Crystal  Case  Method  Remark  Result
a-HfO2 slab with 6.7 surface OH per nm²  reaction O-H* + Hf(NO3)4 → O-Hf(NO3)3* + HNO3 at a full inhibitor layer of bis(dimethylamino)dimethylsilane (bound by SiMe2(NMe2)2 + H* → SiC4H12N* + C2H7N; 1.7 per nm²), 1.19 nm² cell, gas at 10 Pa  transition-state theory on r2SCAN+rVV10  not checked against measurements; an unconfirmed saddle; one patch of a glass that a learned potential made; with estimated vibrations  log10(net TOF / s⁻¹) at 150 °C, without competing reactions 4.1; log10(net TOF / s⁻¹) at 250 °C, without competing reactions 4.0; log10(net TOF / s⁻¹) at 350 °C, without competing reactions 4.0
bare TiN(100)  reaction [C7H8N]* + MoO2Cl2 → Cl* + [C7H8N]MoO2Cl at a full inhibitor layer of p-toluidine (bound by toluidine → C7H8N* + ½ H2; 5.6 per nm²), less one molecule per cell,, 1.78 nm² cell, gas at 10 Pa  transition-state theory on optB88-vdW//r2SCAN+rVV10  not checked against measurements; from a constrained structure, not a true saddle; in the adsorbed product the ligand only bridges to the surface; the top may be a constrained point on the way into the layer; with estimated vibrations  log10(net TOF / s⁻¹) at 250 °C, without competing reactions -15.9; log10(net TOF / s⁻¹) at 400 °C, without competing reactions -12.7; log10(net TOF / s⁻¹) at 550 °C, without competing reactions -10.7
amorphous SiO2 with 4.1 OH per nm²  reaction O-H* + LaCp3 → O-La(C5H5)2* + CpH (LaCp3 = tris(cyclopentadienyl)lanthanum) at a full inhibitor layer of (dimethylamino)trimethylsilane (bound by SiMe3(NMe2) + H* → SiC3H9* + C2H7N; 2.8 per nm²), 1.45 nm² cell, gas at 10 Pa  transition-state theory on r2SCAN+rVV10  not checked against measurements; a spectator ligand has slipped on or left its metal; one patch of a glass that a learned potential made; the slab has a lower form; with estimated vibrations  log10(net TOF / s⁻¹) at 150 °C, without competing reactions -26.4; log10(net TOF / s⁻¹) at 250 °C, without competing reactions -21.7; log10(net TOF / s⁻¹) at 350 °C, without competing reactions -18.5
bare W(110)  reaction [C2H5O]* + HfCl4 → Cl* + [C2H5O]HfCl3 at a full inhibitor layer of (3-aminopropyl)triethoxysilane (bound by APTES → SiC7H18NO2* + C2H5O*; 1.3 per nm²), 1.48 nm² cell, gas at 10 Pa  transition-state theory on optB88-vdW//r2SCAN+rVV10  not checked against measurements; the reference layer relaxed to a lower form; with estimated vibrations  log10(net TOF / s⁻¹) at 150 °C, without competing reactions -6.3; log10(net TOF / s⁻¹) at 250 °C, without competing reactions -5.4; log10(net TOF / s⁻¹) at 350 °C, without competing reactions -4.7
bare ruthenium(0001)  reaction [C6H8]H* + RuO4 → [C6H8]ORuO2(OH)* at a full inhibitor layer of 1-hexyne (bound by BuCCH → C6H9* + ½ H2; 6.3 per nm²), 1.57 nm² cell, gas at 10 Pa  transition-state theory on r2SCAN+rVV10  not checked against measurements; an unconfirmed saddle; the adsorbed precursor is ionized, so this holds only at about one per cell; with estimated vibrations  log10(net TOF / s⁻¹) at 150 °C, without competing reactions -6.0; log10(net TOF / s⁻¹) at 250 °C, without competing reactions -4.9; log10(net TOF / s⁻¹) at 350 °C, without competing reactions -4.2
bare Cu(111)  reaction [C2H3O2]* + Ru(EtCp)(dmpd) → dmpd* + [C2H3O2]Ru(EtCp)* (Ru(EtCp)(dmpd) = (2,4-dimethylpentadienyl)(ethylcyclopentadienyl)ruthenium) at a full inhibitor layer of acetic acid (bound by AcOH → C2H3O2* + ½ H2; 6.7 per nm²), 1.48 nm² cell, gas at 10 Pa  transition-state theory on r2SCAN+rVV10  not checked against measurements; a surface atom is drawn up, over an unknown barrier; from a constrained structure, not a true saddle; the final products' energy is unknown; with estimated vibrations  log10(net TOF / s⁻¹) at 150 °C, without competing reactions -48.5; log10(net TOF / s⁻¹) at 250 °C, without competing reactions -39.4; log10(net TOF / s⁻¹) at 350 °C, without competing reactions -33.2